1. orthorhombic Ga<sub>2</sub>Al<sub>3</sub>P<sub>3</sub>As<sub>2</sub> (space group Imm2): PET-OMat-S (machine-learned potential) average volume per atom 21.9 Å3/atom